Relaxed structures from a DFT study of Au on Si's site at the perfect screw dislocation in Si (Fd-3m)

They can include metastable forms and reference structures, such as a clean host or a free molecule. Learned potentials proposed many of the starting structures, and made any amorphous part.

The defect in the dipole's cell (AuSi575, charge -1), relaxed in r2SCAN:
576
Lattice="20.3435 -18.8596 1.9249 19.8426 18.8596 -1.9245 0 0 15.3992" pbc="T T T"
Si 28.893 9.814 -0.965
Si 13.283 8.969 -0.683
Si 26.659 9.074 -0.747
Si 24.427 5.965 -0.564
Si 13.278 6.614 -0.619
Si 24.414 13.006 -0.58
Si 17.761 5.878 -0.458
Si 19.98 6.685 -0.452
Si 19.972 9.041 -0.495
Si 15.504 9.776 -0.549
Si 22.195 9.844 -0.541
Si 15.503 12.134 -0.518
Si 22.19 12.202 -0.488
Si 17.723 12.936 -0.446
Si 17.788 3.524 -0.317
Si 17.703 15.291 -0.317
Si 19.915 16.105 -0.296
Si 19.852 18.457 -0.05
Si 15.731 0.366 -0.021
Si 22.324 0.423 -0.026
Si 39.064 0.388 0.003
Si 13.567 -0.451 0.054
Si 5.597 0.443 0.081
Si 28.832 0.556 0.17
Si 24.662 -3.473 0.429
Si 13.504 -2.81 0.365
Si 5.486 2.788 0.36
Si 34.521 3.469 0.375
Si 32.301 2.644 0.488
Si 11.32 -3.702 0.645
Si 26.871 -2.637 0.603
Si 7.717 3.514 0.612
Si 11.308 -6.021 0.717
Si 7.71 5.89 0.711
Si 30.024 6.675 0.831
Si 29.142 -9.015 0.934
Si 29.137 -6.647 0.869
Si 30.027 9.031 0.911
Si 9.057 -6.688 1.038
Si 9.924 9.025 0.982
Si 27.776 6.009 1.147
Si 9.924 6.66 1.058
Si 31.359 -5.891 1.19
Si 27.767 3.695 1.2
Si 12.16 9.768 1.197
Si 25.547 9.843 1.23
Si 31.352 -3.517 1.284
Si 25.546 12.208 1.295
Si 6.765 -2.665 1.377
Si 12.201 2.68 1.356
Si 14.407 5.847 1.351
Si 16.63 6.648 1.442
Si 23.323 6.704 1.397
Si 16.625 9.004 1.392
Si 23.318 9.061 1.368
Si 18.846 9.808 1.431
Si 14.38 12.917 1.395
Si 4.547 -3.489 1.497
Si 33.584 -2.799 1.529
Si 25.545 2.905 1.455
Si 14.422 3.489 1.497
Si 21.101 5.906 1.479
Si 18.839 12.163 1.473
Si 21.058 12.968 1.461
Si 10.284 -0.549 1.607
Si 18.912 2.738 1.641
Si 21.123 3.551 1.613
Si 21.031 15.322 1.601
Si 33.473 -0.454 1.791
Si 2.199 0.418 1.904
Si 12.402 0.355 1.888
Si 18.983 0.387 1.91
Si 35.697 0.36 1.898
Si 25.58 0.622 1.851
Si 16.778 -0.429 1.96
Si 6.677 -0.339 2.028
Si 23.436 -0.323 1.96
Si 19.158 -16.119 2.175
Si 21.369 -15.302 2.2
Si 21.328 -3.505 2.239
Si 16.834 -2.782 2.195
Si 21.35 -12.945 2.334
Si 19.104 -6.684 2.348
Si 14.621 -3.587 2.295
Si 23.553 -2.676 2.311
Si 35.653 2.705 2.252
Si 4.361 3.579 2.286
Si 16.882 -12.216 2.369
Si 23.567 -12.139 2.414
Si 16.881 -9.856 2.424
Si 19.103 -9.045 2.386
Si 14.634 -5.941 2.423
Si 21.326 -5.867 2.367
Si 14.659 -13.026 2.454
Si 23.57 -9.779 2.451
Si 25.798 -6.605 2.541
Si 10.154 -2.775 2.513
Si 31.133 3.457 2.526
Si 12.417 -9.088 2.617
Si 25.787 -8.965 2.594
Si 12.42 -6.74 2.629
Si 28.83 0.461 2.604
Si 28.026 -5.818 2.734
Si 28.017 -3.431 2.676
Si 8.812 2.871 2.659
Si 31.146 5.826 2.679
Si 8.709 0.564 2.934
Si 28.893 9.821 2.892
Si 7.936 -5.872 3.031
Si 28.89 2.769 3.009
Si 32.506 -6.74 3.114
Si 11.057 5.854 3.051
Si 26.663 6.702 3.137
Si 26.663 9.061 3.133
Si 7.947 -3.502 3.153
Si 30.257 -2.776 3.235
Si 11.059 3.487 3.188
Si 13.282 6.638 3.235
Si 13.276 9 3.171
Si 24.436 5.925 3.324
Si 15.503 9.784 3.301
Si 22.192 9.836 3.307
Si 15.498 12.14 3.331
Si 24.41 12.995 3.259
Si 34.714 -3.587 3.446
Si 24.453 3.57 3.44
Si 17.754 5.87 3.389
Si 19.974 6.678 3.395
Si 19.969 9.034 3.353
Si 22.188 12.194 3.359
Si 17.718 12.943 3.406
Si 36.926 -2.783 3.548
Si 3.397 -2.719 3.479
Si 15.56 2.699 3.479
Si 17.776 3.514 3.528
Si 17.696 15.299 3.537
Si 22.237 2.772 3.561
Si 19.908 16.109 3.56
Au 26.79 -0.349 3.706
Si 3.243 -0.378 3.818
Si 36.873 -0.429 3.775
Si 32.505 0.349 3.842
Si 15.602 0.357 3.835
Si 22.283 0.422 3.838
Si 39.08 0.385 3.829
Si 19.834 18.459 3.823
Si 13.377 -0.459 3.936
Si 20.097 -0.399 3.861
Si 5.407 0.438 3.899
Si 22.495 -16.091 4.099
Si 18.029 -15.343 4.132
Si 17.955 -3.567 4.134
Si 20.166 -2.75 4.119
Si 30.376 -0.542 4.073
Si 13.489 -2.803 4.213
Si 5.472 2.798 4.212
Si 34.509 3.483 4.237
Si 18.008 -12.986 4.273
Si 24.688 -12.926 4.34
Si 20.228 -12.174 4.268
Si 20.226 -9.815 4.313
Si 15.756 -6.728 4.335
Si 22.453 -6.641 4.317
Si 17.974 -5.923 4.264
Si 24.713 -3.445 4.311
Si 13.533 -12.252 4.425
Si 15.755 -9.086 4.364
Si 22.449 -9.003 4.36
Si 24.676 -5.819 4.426
Si 32.287 2.671 4.365
Si 26.91 -12.142 4.514
Si 13.537 -9.897 4.495
Si 26.912 -9.786 4.532
Si 11.258 -3.529 4.46
Si 7.657 3.689 4.499
Si 11.266 -5.904 4.554
Si 26.953 -2.636 4.567
Si 7.669 6.009 4.577
Si 29.146 -6.675 4.714
Si 30.006 6.624 4.669
Si 29.141 -9.034 4.778
Si 9.929 9.03 4.835
Si 30.013 8.993 4.753
Si 9.051 -6.674 4.898
Si 9.922 6.672 4.904
Si 31.402 -6.018 5.03
Si 27.794 5.823 4.999
Si 31.419 -3.699 5.096
Si 27.794 3.429 5.065
Si 12.16 9.777 5.076
Si 25.532 9.865 5.077
Si 25.532 12.219 5.148
Si 6.774 -2.697 5.197
Si 12.21 2.651 5.234
Si 14.406 5.834 5.199
Si 23.312 6.707 5.249
Si 16.625 9.002 5.239
Si 23.312 9.064 5.219
Si 4.553 -3.506 5.334
Si 25.569 2.666 5.333
Si 21.093 5.907 5.33
Si 16.629 6.643 5.292
Si 18.848 9.807 5.278
Si 18.843 12.164 5.319
Si 14.384 12.915 5.255
Si 21.064 12.971 5.308
Si 33.602 -2.813 5.378
Si 14.43 3.471 5.351
Si 21.042 15.329 5.446
Si 8.69 0.534 5.456
Si 18.901 2.738 5.488
Si 21.111 3.553 5.463
Si 25.544 0.288 5.648
Si 33.664 -0.455 5.678
Si 6.572 -0.372 5.732
Si 18.963 0.385 5.737
Si 16.774 -0.434 5.764
Si 23.342 -0.395 5.82
Si 2.198 0.416 5.802
Si 35.829 0.359 5.762
Si 12.298 0.325 5.882
Si 19.164 -16.124 6.019
Si 21.375 -15.313 6.045
Si 16.824 -2.786 6.035
Si 14.613 -3.597 6.139
Si 21.275 -3.543 6.082
Si 23.483 -2.734 6.145
Si 35.67 2.7 6.093
Si 4.357 3.576 6.142
Si 21.353 -12.956 6.181
Si 16.879 -12.215 6.221
Si 19.095 -9.054 6.238
Si 19.087 -6.7 6.2
Si 21.304 -5.894 6.215
Si 14.658 -13.02 6.315
Si 23.571 -12.151 6.263
Si 16.875 -9.859 6.275
Si 23.565 -9.795 6.299
Si 14.628 -5.953 6.263
Si 12.401 -9.102 6.438
Si 25.791 -9.014 6.437
Si 12.405 -6.742 6.43
Si 25.79 -6.654 6.383
Si 8.82 2.757 6.366
Si 31.111 3.466 6.411
Si 28.048 -3.571 6.497
Si 10.164 -2.884 6.506
Si 31.128 5.835 6.537
Si 28.027 -5.915 6.603
Si 30.339 -0.576 6.614
Si 28.888 9.801 6.731
Si 10.265 -0.578 6.784
Si 7.918 -5.867 6.889
Si 30.277 -2.884 6.944
Si 11.04 5.849 6.896
Si 26.654 6.693 6.927
Si 26.656 9.049 6.948
Si 32.506 -6.73 7.011
Si 7.917 -3.501 7.031
Si 28.896 2.732 7.034
Si 11.027 3.481 7.011
Si 13.284 8.966 7.017
Si 24.44 5.891 7.144
Si 13.278 6.611 7.081
Si 24.413 13.007 7.118
Si 17.759 5.878 7.242
Si 19.978 6.685 7.248
Si 19.971 9.041 7.205
Si 15.503 9.774 7.15
Si 22.194 9.845 7.158
Si 15.505 12.132 7.182
Si 22.189 12.203 7.212
Si 34.715 -3.59 7.302
Si 3.417 -2.72 7.321
Si 15.576 2.707 7.339
Si 24.456 3.523 7.254
Si 17.723 12.935 7.254
Si 36.924 -2.782 7.409
Si 22.229 2.759 7.402
Si 17.786 3.523 7.384
Si 17.705 15.291 7.384
Si 19.915 16.107 7.404
Si 32.377 0.314 7.54
Si 19.855 18.459 7.649
Si 3.373 -0.376 7.676
Si 20.034 -0.407 7.715
Si 26.616 -0.404 7.689
Si 36.881 -0.432 7.673
Si 15.73 0.364 7.678
Si 22.221 0.412 7.688
Si 39.067 0.388 7.703
Si 13.566 -0.453 7.753
Si 5.597 0.443 7.78
Si 28.744 0.511 7.942
Si 22.489 -16.09 7.96
Si 18.037 -15.34 7.976
Si 17.935 -3.568 7.985
Si 20.144 -2.758 7.968
Si 18.012 -12.986 8.12
Si 20.23 -12.179 8.114
Si 17.96 -5.924 8.114
Si 24.639 -3.508 8.124
Si 13.502 -2.813 8.064
Si 5.486 2.788 8.06
Si 34.519 3.466 8.075
Si 24.689 -12.927 8.2
Si 20.222 -9.824 8.161
Si 15.747 -9.086 8.215
Si 22.442 -9.019 8.208
Si 15.742 -6.729 8.187
Si 22.435 -6.663 8.163
Si 32.3 2.64 8.189
Si 13.518 -12.239 8.278
Si 13.519 -9.874 8.343
Si 24.657 -5.864 8.264
Si 11.318 -3.706 8.344
Si 26.867 -2.711 8.282
Si 7.717 3.512 8.313
Si 26.904 -12.127 8.414
Si 26.909 -9.777 8.412
Si 11.305 -6.027 8.416
Si 7.71 5.886 8.413
Si 30.011 6.66 8.529
Si 29.15 -9.05 8.645
Si 29.155 -6.696 8.581
Si 30.019 9.019 8.609
Si 9.054 -6.697 8.736
Si 9.927 9.012 8.694
Si 27.759 5.989 8.847
Si 9.926 6.65 8.765
Si 31.367 -5.906 8.892
Si 27.744 3.668 8.906
Si 12.163 9.761 8.9
Si 25.547 9.839 8.92
Si 31.368 -3.532 8.979
Si 25.547 12.205 8.99
Si 6.765 -2.665 9.077
Si 12.2 2.68 9.057
Si 14.407 5.846 9.052
Si 16.629 6.647 9.142
Si 23.326 6.691 9.082
Si 16.624 9.004 9.092
Si 23.32 9.053 9.058
Si 18.845 9.808 9.13
Si 14.383 12.913 9.096
Si 4.547 -3.488 9.196
Si 33.594 -2.803 9.23
Si 25.558 2.777 9.205
Si 14.421 3.488 9.199
Si 21.101 5.903 9.179
Si 18.839 12.164 9.173
Si 21.056 12.973 9.158
Si 10.285 -0.55 9.306
Si 18.909 2.735 9.342
Si 21.122 3.548 9.314
Si 21.03 15.326 9.3
Si 33.477 -0.456 9.485
Si 25.492 0.42 9.54
Si 23.323 -0.384 9.639
Si 2.201 0.419 9.604
Si 12.403 0.355 9.589
Si 18.959 0.386 9.63
Si 35.702 0.359 9.595
Si 16.761 -0.432 9.671
Si 6.677 -0.339 9.727
Si 19.157 -16.12 9.872
Si 21.368 -15.304 9.899
Si 21.275 -3.539 9.927
Si 16.826 -2.785 9.898
Si 35.657 2.703 9.95
Si 21.348 -12.949 10.034
Si 19.086 -6.701 10.047
Si 14.616 -3.591 9.997
Si 23.486 -2.725 9.982
Si 4.361 3.579 9.987
Si 16.878 -12.222 10.068
Si 23.566 -12.144 10.113
Si 16.873 -9.864 10.123
Si 23.565 -9.787 10.15
Si 19.094 -9.057 10.085
Si 14.629 -5.946 10.123
Si 21.304 -5.893 10.063
Si 14.654 -13.03 10.153
Si 25.79 -6.625 10.236
Si 10.156 -2.776 10.213
Si 31.152 3.475 10.232
Si 12.411 -9.096 10.317
Si 25.785 -8.98 10.293
Si 12.415 -6.747 10.329
Si 28.036 -3.495 10.321
Si 28.028 -5.863 10.429
Si 8.812 2.87 10.361
Si 31.151 5.841 10.379
Si 28.794 0.546 10.473
Si 8.71 0.563 10.634
Si 28.893 9.824 10.589
Si 7.936 -5.873 10.728
Si 28.903 2.855 10.744
Si 32.511 -6.748 10.816
Si 11.058 5.85 10.756
Si 26.659 6.716 10.83
Si 26.661 9.071 10.828
Si 7.948 -3.503 10.851
Si 30.258 -2.785 10.917
Si 11.059 3.484 10.892
Si 13.282 6.637 10.937
Si 13.277 8.999 10.874
Si 24.436 5.93 11.01
Si 15.504 9.783 11.002
Si 22.191 9.841 10.994
Si 15.498 12.14 11.033
Si 24.411 12.995 10.955
Si 34.717 -3.59 11.148
Si 24.451 3.574 11.128
Si 17.754 5.871 11.089
Si 19.974 6.679 11.094
Si 19.97 9.035 11.051
Si 22.188 12.197 11.052
Si 17.718 12.943 11.106
Si 36.929 -2.784 11.249
Si 3.398 -2.717 11.179
Si 15.56 2.699 11.181
Si 17.776 3.514 11.229
Si 17.696 15.299 11.238
Si 22.24 2.768 11.26
Si 19.908 16.11 11.26
Si 26.764 -0.338 11.414
Si 3.244 -0.376 11.518
Si 36.878 -0.429 11.471
Si 15.597 0.357 11.546
Si 32.509 0.356 11.529
Si 39.084 0.386 11.527
Si 19.834 18.46 11.524
Si 13.374 -0.459 11.641
Si 20.097 -0.4 11.572
Si 5.408 0.439 11.599
Si 22.286 0.419 11.551
Si 22.495 -16.091 11.799
Si 18.031 -15.344 11.831
Si 17.951 -3.567 11.838
Si 20.162 -2.752 11.823
Si 30.392 -0.559 11.785
Si 13.491 -2.803 11.916
Si 5.472 2.799 11.912
Si 34.522 3.487 11.936
Si 18.007 -12.987 11.972
Si 24.688 -12.926 12.041
Si 20.227 -12.177 11.968
Si 20.222 -9.819 12.013
Si 15.756 -6.726 12.036
Si 22.44 -6.652 12.013
Si 17.973 -5.922 11.966
Si 24.639 -3.478 11.971
Si 13.537 -12.245 12.125
Si 15.756 -9.084 12.064
Si 22.444 -9.011 12.06
Si 24.663 -5.842 12.116
Si 26.859 -2.657 12.099
Si 32.301 2.681 12.066
Si 26.91 -12.143 12.216
Si 13.538 -9.891 12.195
Si 26.911 -9.788 12.235
Si 11.259 -3.528 12.161
Si 7.657 3.69 12.2
Si 11.267 -5.903 12.254
Si 7.669 6.01 12.279
Si 29.144 -6.673 12.422
Si 30.021 6.652 12.37
Si 29.139 -9.034 12.484
Si 9.926 9.036 12.539
Si 30.022 9.014 12.453
Si 9.051 -6.672 12.596
Si 9.92 6.675 12.606
Si 31.402 -6.02 12.726
Si 27.802 5.892 12.705
Si 31.412 -3.702 12.796
Si 27.808 3.522 12.781
Si 12.159 9.781 12.776
Si 25.532 9.872 12.774
Si 25.532 12.224 12.846
Si 6.775 -2.697 12.896
Si 12.212 2.65 12.935
Si 14.407 5.835 12.9
Si 23.306 6.731 12.928
Si 16.626 9.002 12.94
Si 23.308 9.08 12.906
Si 4.554 -3.506 13.032
Si 21.095 5.91 13.027
Si 16.63 6.643 12.992
Si 18.849 9.808 12.978
Si 18.844 12.165 13.019
Si 14.382 12.918 12.955
Si 21.066 12.97 13.006
Si 33.598 -2.811 13.075
Si 25.577 2.795 13.052
Si 14.43 3.472 13.052
Si 21.043 15.327 13.145
Si 8.69 0.534 13.156
Si 18.904 2.738 13.187
Si 21.114 3.553 13.161
Si 33.669 -0.452 13.371
Si 6.572 -0.372 13.432
Si 18.977 0.387 13.449
Si 25.693 0.454 13.359
Si 16.784 -0.432 13.47
Si 23.469 -0.359 13.477
Si 2.198 0.417 13.503
Si 35.833 0.362 13.455
Si 12.295 0.325 13.585
Si 19.166 -16.123 13.719
Si 21.377 -15.311 13.746
Si 16.832 -2.782 13.741
Si 14.62 -3.591 13.843
Si 21.297 -3.519 13.782
Si 23.512 -2.701 13.843
Si 35.676 2.702 13.794
Si 4.358 3.579 13.843
Si 21.355 -12.953 13.882
Si 16.884 -12.209 13.921
Si 19.102 -9.045 13.938
Si 19.098 -6.688 13.901
Si 21.318 -5.877 13.917
Si 14.663 -13.014 14.014
Si 23.573 -12.147 13.964
Si 16.881 -9.852 13.975
Si 23.567 -9.789 14
Si 14.634 -5.946 13.965
Si 12.409 -9.089 14.139
Si 25.793 -9.003 14.137
Si 12.411 -6.731 14.131
Si 25.788 -6.638 14.081
Si 8.82 2.757 14.066
Si 31.135 3.491 14.105
Si 27.997 -3.472 14.161
Si 10.164 -2.883 14.206
Si 31.143 5.857 14.236
Si 28.009 -5.844 14.275
Si 30.381 -0.581 14.279
Si 10.263 -0.577 14.486
Si 7.919 -5.864 14.588
Si 30.258 -2.876 14.633
Si 11.04 5.85 14.594
Si 26.656 6.727 14.637
Si 32.502 -6.724 14.714
Si 7.917 -3.499 14.731
Si 28.923 2.779 14.711
Si 11.027 3.482 14.711
Si 24.429 3.628 14.94
Si 34.709 -3.588 15.003
Si 3.417 -2.721 15.02
Si 15.578 2.708 15.038
Si 36.92 -2.782 15.108
Si 22.239 2.774 15.1
Si 32.394 0.321 15.236
Si 3.373 -0.376 15.376
Si 20.106 -0.392 15.404
Si 36.875 -0.431 15.373
Si 26.677 -0.306 15.42
Si 22.49 -16.088 15.66
Si 18.042 -15.336 15.677
Si 17.961 -3.555 15.688
Si 20.177 -2.741 15.677
Si 18.016 -12.981 15.82
Si 20.233 -12.172 15.814
Si 17.975 -5.912 15.816
Si 24.69 -12.923 15.901
Si 20.228 -9.815 15.861
Si 15.757 -9.076 15.915
Si 22.448 -9.005 15.909
Si 15.754 -6.718 15.887
Si 22.449 -6.645 15.866
Si 13.53 -12.224 15.977
Si 13.529 -9.861 16.043
Si 24.67 -5.836 15.967
Si 26.904 -12.119 16.114
Si 26.908 -9.766 16.112
